Simulation summary

We ran DFT (PBEsol) on Sc3InGa2N6 (Cm, #8) and found that its Debye temperature derived from elastic moduli is 644.8 K and its harmonic mean of the directional hole effective masses is 0.596 mₑ.
We ran PBE+D3 on CuAu-ordered InGaP2 (P-4m2) and found that its Debye temperature derived from elastic moduli is 343.7 K.
We ran DFT (PBEsol) on InGaAlAs3 (P3m1, #156) and found that its Debye temperature derived from elastic moduli is 304.3 K.
We ran MACE-MPA-0 (machine-learned potential) on NaLi7B4O10 (P1) and found that its Debye temperature derived from elastic moduli is 548.1 K.
We ran DFT (PBEsol) on Sc2PdPtSb2 (P-4m2, #115) and found that its Debye temperature derived from elastic moduli is 308.2 K.
When Cs2Cd2I5Br (I4/mmm, #139) is calculated with MACE-MPA-0 (machine-learned potential), the Debye temperature derived from elastic moduli is 128.3 K.
We ran AM05 on 3C-SiC and found that its Debye temperature derived from elastic moduli is 1146 K. As measured, it has a Debye temperature of 1200 K (3C, quoted as acoustic-phonon Debye temperature, approximate).
When MgCdO2 (P4/mmm, #123) is calculated with MACE-MPA-0 (machine-learned potential), the Debye temperature derived from elastic moduli is 479.2 K.